DFT results

Compound; Space group; Case; Functional; Remark; Electron effective mass [electron masses]; expt.
monoclinic Sn2GeSi3N8; Pm; -1.2% strain applied along the [001] axis; DFT (PBE); -; 0.32; -
α-Cs3Sb2Cl9; P321; -0.75% isotropic strain within the (11-20) plane; DFT (PBE); -; 1.04; -
cubic Pt2La2O7; Fd-3m; -; DFT (PBEsol); -; 1.19; -
rhombohedral AlSc2N3; R3; fixed In2AlN3 cell; DFT (PBEsol); doubtful; 1.14; -
CdI2-type HfS2; -; +2% strain applied along the [1-100] axis; LDA (VWN); -; 0.52; -
monoclinic Nb2TaLi3O9; Cm; -; DFT (PBEsol); doubtful; 1.06; -
rutile (TiO2); -; -; DFT (PBEsol); doubtful; 0.84; TiO2 (anatase, I41/amd): electron mass = 1 m_e (single crystal)
monoclinic ZrCl4; P2/c; -; DFT-LDA; doubtful; 3.10; -
trigonal Ga6PN5; P31m; -; DFT (PBEsol); -; 0.15; -
monoclinic Y2GeSiO7; Cm; -; DFT (PBEsol); -; 0.47; -
GeSi2N4; Pm; +1.6% biaxial strain in the (001) plane; GFN1-xTB (tight binding); -; 0.83; -
moissanite-6H (SiC); -; -2% isotropic strain within the (0001) plane; DFT (PBEsol); -; 0.62; unstrained SiC (6H, P63mc): electron mass = 0.61 m_e
tetragonal SrLi4N2; I4_1/amd; -0.5% isotropic strain within the (001) plane; DFT (PBEsol); -; 0.27; -
Y2Al3BN6; Cm; at 1.5 GPa; DFT (r2SCAN); -; 0.49; -
orthorhombic AlGa5P6; C222; -; DFT (PBEsol); doubtful; 0.32; -
rhombohedral Ga3AlO6; R3; +1.6% isotropic strain within the (10-10) plane; PBE+D3; -; 0.26; -
orthorhombic Sn3SiO8; Pmmm; -1% isotropic strain within the (010) plane; AM05; -; 0.19; -
rhombohedral HfPbO2F2; R3m; -; DFT (PBE); doubtful; 0.50; -
orthorhombic AlB3N3P; Imm2; at p = 4.5 GPa; rev-vdW-DF2; -; 0.57; -
SrCaTi2O6; I4mm; -; DFT (PBEsol); -; 0.60; -
orthorhombic MgGeSb2; Pna2_1; -; DFT (r2SCAN); -; 0.36; -
rhombohedral Zn4CdSnO6; R3; -; PW91; -; 1.34; -
HfGeSi2O8; I-4m2; -; LAK; -; 0.42; -
trigonal Al5InN6; P3m1; -; TPSS; -; 0.35; -
tetragonal NbTaLi2O6; P4/m; -; DFT (PBE); -; 0.46; -
monoclinic Ge3Hf3N8; C2; -; DFT (PBEsol); -; 0.61; -
Sc3AlB2N6; Cm; on the lattice of Ga3AlB2N6; rev-vdW-DF2; -; 1.60; -
cubic SrZrO3; Pm-3m; -; TASK; -; 0.54; -
tetragonal NbLuO4; P-4m2; at p = 4 GPa; DFT (PBEsol); doubtful; 0.57; -
monoclinic InSc5N6; C2/m; -; DFT-LDA; -; 0.32; -
rhombohedral FeBi2ScO6; R3; -; DFT (r2SCAN); "not the ground state; doubtful"; 3.68; -
W2SSe3; -; sheet; DFT (PBEsol); doubtful; 0.45; -